Simulation summary

crystal	space group	theory	effective mass of electrons [m_0]	lab value
NiFeSnO₄ (nickel iron tin oxide)	Imma, #74	r²SCAN+U	0.33	-
Ag₂GeS₃	Cc, #9	r²SCAN	0.18	-
Sc(NH₃)Cl₃	P1̄, #2	r²SCAN+rVV10	6.60	-
HfSnTe3	Pnma	r²SCAN+rVV10	0.47	-
TlBa₂RuO₆ (thallium barium ruthenium oxide)	C2/m, #12	r²SCAN	0.34	-
antimony trifluoride	P4/nmm, #129	r²SCAN+rVV10	1.30	-
Cs₂Pb(SeO₃)₂	R3̄m, #166	r²SCAN	0.48	-
Ga₂SeS₂	Imm2, #44	r²SCAN	0.25	-
RaCl4	C2/m	r²SCAN+rVV10	2.80	-
RbLaPo₂	R3̄m, #166	r²SCAN+rVV10	0.58	-
Li5Ce5Si4N12	P-4b2	r²SCAN	5.10	-
Rb₂Cd₂Si₂O₇	P3̄1m, #162	r²SCAN	0.41	-
Li₃PmBi₂S₆ (lithium promethium bismuth sulfide)	C2/m, #12	r²SCAN	0.59	-
intermetallic Rb₃K₂AuBi₂	R3̄m, #166	r²SCAN+rVV10	0.18	-
C₆N₃S₂F₈	P1̄, #2	r²SCAN+rVV10	4.70	-
TlScP₂S₆	Fdd2, #43	r²SCAN+rVV10	5.30	-
Mn3O5(OH)	Cm	r²SCAN+U	3.00	-
Na2Lu(CO3)2F	C2/c	r²SCAN	3.50	-
SrAgP₃O₉	P1̄, #2	r²SCAN	0.63	-
cesium tetrachlorogallate	Pnma, #62	r²SCAN+rVV10	0.65	-
KTlS (potassium thallium sulfide)	P2₁/m, #11	r²SCAN+rVV10	0.45	-
Na₂Ca₃PuO₆ (sodium calcium plutonium oxide)	C2/m, #12	r²SCAN	22.00	-
K₂GeSi₃O₉	P6₃/m, #176	r²SCAN	0.47	-
Ca₂(CN₂)I₂	C2/m, #12	r²SCAN+rVV10	1.10	-
Sr₇Mn₇O₂₀ (strontium manganese oxide)	P2/m, #10	r²SCAN+U	0.95	-
Rb₃NpGe₂O₈	C2/m, #12	r²SCAN	18.00	-
Ca₃Co₂Si₄O₁₄	C2/c, #15	r²SCAN+U	4.70	-
γ-silicon nitride	-	r²SCAN	0.40	Si3N4 (amorphous): electron mass = 0.5 m_e (film, approximate value)
FeB2	Pnma	r²SCAN	1.20	-
C₁₂H₁₃N₅O₂	P1̄, #2	r²SCAN+rVV10	5.30	-
Fr₂CdBr₂Cl₂	I4/mmm, #139	r²SCAN+rVV10	0.46	-
Ba₂TiSnO₆ (barium titanium tin oxide)	Fm3̄m, #225	r²SCAN	3.50	-